Computed values

Q: What does r2SCAN give for FeCo2Si6 (space group P-3m1)?
A: The magnetic moment is 0.00 μB per atom.

Q: What does HSE06 give for K2TaNbO6 (space group No. 38)?
A: The magnetic moment is 0.00 μB per atom.